Computed values

Task: estimate the DFT (r2SCAN) result for iron in an interstitial position (Feᵢ) in cubic BAs (charge +1, 3 unpaired electrons) (remark: rough, as its electronic state depends on the k-points).
Answer: Fe-B bond length (3 nearest B atoms) 2.11 angstrom, spring constant along the Fe–B axis for each of the 3 nearest B atoms 4.2 eV/Å², interatomic distance r(Fe–B) to the 4th closest B atom 2.15 angstrom, k_stretch(Fe–B) for the 4th nearest B 5.0 eV/Å², Fe-As bond length (3 nearest As atoms) 2.46 angstrom and spring constant along the Fe–As axis for each of the 3 nearest As atoms 4.3 eV/Å²